| Compound | Symmetry | System | Theory | Remark | Result |
|---|---|---|---|---|---|
| ordered ScTe$_{0.5}$S$_{0.5}$ | R3m | - | r2SCAN meta-GGA | doubtful: the average over energy may be far from the value at the Fermi level itself, and can even change the other way | density of states within about 0.2 eV of the Fermi energy 0.224 states/eV per atom |
| L12-ordered Au$_{3}$Cu | - | +2% biaxial strain in the (110) plane | mBEEF | doubtful: the k-mesh, or the interpolation on it, may be too coarse | density of states within about 0.2 eV of the Fermi energy 0.311 states/eV per atom; mean Fermi velocity ⟨v$_{F}$⟩ 8.510 10⁵ m/s |
| LaY$_{2}$In | P4/mmm | - | HSE12s | - | density of states within about 0.2 eV of the Fermi energy 0.936 states/eV per atom; mean Fermi velocity ⟨v$_{F}$⟩ 2.921 10⁵ m/s; polycrystalline shear modulus in the Voigt-Reuss-Hill approximation 23.94 GPa; E$_{Hill}$ 59.46 GPa; C$_{11}$ 61.35 GPa; C$_{12}$ 25.81 GPa |
| V$_{5}$Sn | Cmmm | - | DFT-LDA | - | density of states within about 0.2 eV of the Fermi energy 0.965 states/eV per atom |
| Au$_{5}$Al$_{3}$ | Cmmm | - | r2SCAN meta-GGA | - | density of states within about 0.2 eV of the Fermi energy 0.211 states/eV per atom |
| MoRu$_{3}$ | P6$_{3}$/mmc | - | DFT (PBEsol) | - | density of states within about 0.2 eV of the Fermi energy 0.986 states/eV per atom |
| NbZn$_{2}$ | I4/mmm | - | TM | doubtful: the cell isn't fully relaxed | density of states within about 0.2 eV of the Fermi energy 0.296 states/eV per atom; mean Fermi velocity ⟨v$_{F}$⟩ 6.781 10⁵ m/s |
| LaAu$_{4}$Zn | F-43m | on the lattice of LaPt4Zn | HSE06 hybrid DFT | - | density of states within about 0.2 eV of the Fermi energy 0.416 states/eV per atom |